GeHfSn2O8 (space group P-4m2, tetragonal) by revTPSS (remark: doubtful: it includes the strain energy of another functional's geometry) => energy of mixing from GeHf3O8 and GeSn3O8 in the P-4m2 structure -10.22 meV/atom